{"compound": "beta-BBO", "system": "conduction-band electrons", "method": "HSE06+SOC", "S (600 K, doping 1e+18 cm⁻³) [uV/K]": -500, "S (600 K, doping 1e+19 cm⁻³) [uV/K]": -304, "S (600 K, doping 1e+20 cm⁻³) [uV/K]": -129}